{"compound": "IrNiSi", "space_group": "P4/nmm", "method": "PET-OMat-S (machine-learned potential)", "lowest zone-center optical phonon frequency (negative if imaginary) [cm-1]": 95.12}
{"compound": "As₂MgZr₂", "space_group": "P4/mbm", "method": "PET-OMAD-S (machine-learned potential)", "lowest zone-center optical phonon frequency (negative if imaginary) [cm-1]": 97.73}
{"compound": "Hf2Nb2C3", "space_group": "C2/m", "method": "PBEsol", "lowest zone-center optical phonon frequency (negative if imaginary) [cm-1]": 140.7}
{"compound": "AuGe₂LaPd", "space_group": "P4/nmm", "method": "PBEsol", "lowest zone-center optical phonon frequency (negative if imaginary) [cm-1]": 48.90}
{"compound": "Pd₂RuSc₃", "space_group": "P4/mmm", "method": "PET-OMAD-S (machine-learned potential)", "lowest zone-center optical phonon frequency (negative if imaginary) [cm-1]": 82.88}
{"compound": "Mn₅Nb₆Ru", "space_group": "Immm", "method": "r2SCAN", "lowest zone-center optical phonon frequency (negative if imaginary) [cm-1]": 135.3}
{"compound": "CoNb₄Ru₅", "space_group": "C2/m", "method": "PBEsol", "lowest zone-center optical phonon frequency (negative if imaginary) [cm-1]": 80.65}
{"compound": "Cd₃S₂Te₂Zn", "space_group": "P3m1", "method": "MACE-MPA-0+D3(BJ) (machine-learned potential)", "lowest zone-center optical phonon frequency (negative if imaginary) [cm-1]": 21.66}